Compound & Space group & System & Functional & Remark & Result \\
\hline
Sn$_{7}$MnO$_{16}$ & No. 148 & - & r2SCANh & - & mass density 7.44 g/cm3; ΔE vs. competing phases 133 meV atom⁻¹ \\
WVZr & No. 74 & (121) surface plane & r²SCAN & - & surface energy γ 2.51 J/m^2 \\
CdBi2 & Pnnm & (100) surface & r2SCAN+rVV10 & - & WF 4.15 eV \\
BaSr2Y2Cu2PtO10 & Cm & start: r²SCAN & DFT (r2SCAN) & - & r2SCAN mean-field band gap underlying one-shot GW 1.44 eV \\
Mn8FeNi9Al18 & C2/m & - & r²SCAN & - & largest atomic magnetic moment 3.06 μB; saturation magnetization 0.65 T; unsigned degree of spin polarisation at E$_{F}$ 5 %; energy advantage of parallel spin alignment over the best alternative arrangement 6 meV per magnetic atom \\
Rh$_{3}$ZrMg$_{2}$ & No. 164 & - & r²SCAN & - & elongation ratio of the Wulff shape 1.02; Wulff shape flatness 1; Wulff-averaged surface energy 1.896 J/m^2; 5 nm particle formation energy -0.522 eV per atom; sphericity of the Wulff shape 0.95 \\
Zr$_{15}$AgO$_{32}$ & No. 1 & (131) surface plane & r²SCAN & - & surface energy γ 1.15 J/m^2 \\
Ti4MoC5 & R-3m & dilute Sr solute & r²SCAN & - & enthalpy of solution of Sr substituting for Mo 4.92 eV; solution energy of Sr on the Mo site at saturation 5.21 eV; Sr_Mo defect relaxation volume ΔV$_{rel}$ 12.3 Å^3 \\
MgCdSi2P4 & I-4 & - & r²SCAN & - & ε$_{∞}$ (polaron model input) 8.64; ε$_{static}$ (polaron model input) 11.0; mean LO-phonon energy E$_{LO}$ 48 meV \\
PrInTe2 & R-3m & - & the study of doping limits (r2SCAN+rVV10, against HSE06's band edges) & - & n-type doping limit below the conduction band minimum 0.35 eV; VBM-referenced Fermi energy at the hole-doping limit -0.63 eV \\
BeZnTe$_{2}$ & No. 115 & - & r²SCAN & - & calculated lowest direct bandgap 2.47 eV \\
BiAsSe3 & R3m & - & HSE06 & - & calculated lowest direct bandgap 0.57 eV \\
ordered Hf$_{0.125}$Ti$_{0.875}$N & No. 225 & - & r²SCAN & - & bulk modulus 291 GPa \\
Eu$_{4}$SrO$_{5}$ & No. 87 & - & r²SCAN & - & mass density 7.89 g/cm3; ΔE vs. competing phases 13 meV atom⁻¹; cohesive energy per atom 5.48 eV per atom; DOS at the Fermi level 0.41 per eV per atom \\
magnesium bismuthate & No. 136 & - & r²SCAN & - & volume 12.7 A^3/atom \\
IrFe$_{15}$ & No. 221 & - & r²SCAN & - & largest atomic magnetic moment 2.86 μB; saturation magnetization 2.49 T; unsigned degree of spin polarisation at E$_{F}$ 63 %; energy advantage of parallel spin alignment over the best alternative arrangement 152 meV per magnetic atom \\
pentatungsten trisilicide & No. 140 & (112) surface plane & r²SCAN & - & WF 4.57 eV \\
ZnMg$_{2}$P$_{2}$ & No. 156 & H$_{\mathrm{i}}$ defect & the study of a defect (r2SCAN, against HSE06's band edges) & - & formation energy of the defect with the Fermi level at mid-gap, under growth conditions that favour it 1.49 eV \\
monoclinic HfO2 & P21/c & Mo on Hf's site & the study of a defect in HSE06 (with r2SCAN's lattice and size correction) & - & E$_{C}$ − E$_{D}$ (HSE06) 3.19 eV; HSE06 defect acceptor level above the VBM 3.85 eV; HSE06 trap depth of the deepest defect level, relative to the nearest band edge 2.52 eV \\
BiNiO$_{5}$As & No. 2 & (100) surface plane & r2SCAN+U+rVV10 & - & surface energy γ 0.72 J/m^2 \\
Ta3Te4S2 & C2/m & - & r2SCAN+rVV10 & - & bulk modulus 34 GPa \\
Pd$_{2}$LaSi$_{2}$ & No. 139 & - & r²SCAN & - & enthalpy of formation -0.96 eV per atom \\
MnSbSe$_{4}$ & No. 12 & - & optB86b-vdW & - & enthalpy of formation -0.31 eV per atom \\
Ga$_{2}$PtGd & No. 63 & - & r²SCAN & the magnetic order is undecided & net magnetic moment μ 1.81 μB per atom \\